Calculated properties

| formula | space group | system | theory | result |
|---|---|---|---|---|
| Co2Ni3Cu2 | Cm | +1.6% uniaxial strain along [001] | r²SCAN | mean density of states in a window of roughly ±0.2 eV centred on E$_{F}$ 0.902 states/eV per atom; spin polarization P close to the Fermi level -67.77 %; max. atomic spin moment m$_{s}$ 1.982 μ_B |
| TaMo3As4 | P-6m2 | +2% uniaxial strain along [0001], other dimensions held | MS2 | mean density of states in a window of roughly ±0.2 eV centred on E$_{F}$ 0.368 states/eV per atom |